Compound & Space group & Theory & Result \\
\hline
As$_{4}$Au$_{2}$Ba$_{3}$Zn$_{2}$ & P$\bar{3}$m1 & MACE-MPA-0 (machine-learned potential) & volume 26.8 A^3/atom \\
Cu$_{4}$Te$_{4}$Ti & I$\bar{4}$2m & r²SCAN & a 5.956 Å; c 12.06 Å; ρ 6.308 g/cc; average nearest-neighbor distance ⟨d$_{NN}$⟩ 2.570 Å \\